DFT results

Compound  Space group  Theory  Specific heat cv at 298 K [J/(g K)]
CuBa2F6  Cmce  DFT (r2SCAN)  0.447
Sr2BaAs4  Fdd2  r2SCAN+rVV10  0.276
lanthanum tantalum oxynitride  Pmc2_1  DFT (r2SCAN)  0.271
Ce3B2O6Cl3  P6_3/m  r2SCAN+U  0.406
sodium pentasulfide  Pnma  DFT (r2SCAN)  0.766
Ca2Sr2As2O  I4/mmm  r2SCAN+rVV10  0.385
Ni2Si(P2O7)2  C2/c  r2SCAN+U  0.660
Eu2CN2Cl2  C2/m  DFT (r2SCAN)  0.342
AgZn2AlTe4  I-42m  r2SCAN+rVV10  0.245
Ag3NSeO3  R3c  DFT (r2SCAN)  0.347
Ga2SnTe  I-42d  r2SCAN+rVV10  0.248
B-type aluminum metaphosphate  -  DFT (r2SCAN)  0.726
MgNaBO3  C2/c  DFT (r2SCAN)  0.957
InPtF6  P-1  DFT (r2SCAN)  0.398
Al2MgGeN4  I-42m  DFT (r2SCAN)  0.614
MnIn2TiO6  R3  r2SCAN+U  0.458
SrPF7  P-1  DFT (r2SCAN)  0.662
RuNa2O3  C2/c  DFT (r2SCAN)  0.609
Eu4OBr6  P6_3mc  r2SCAN+rVV10  0.240
CdI2-type hafnium diselenide  -  r2SCAN+rVV10  0.213
potassium lutetium diphosphate  P2_1/c  DFT (r2SCAN)  0.478
VInBaF6  P3m1  r2SCAN+U  0.479
cesium ferrate  Pnma  r2SCAN+U  0.367
BaSrMgSe3  Pnma  r2SCAN+rVV10  0.294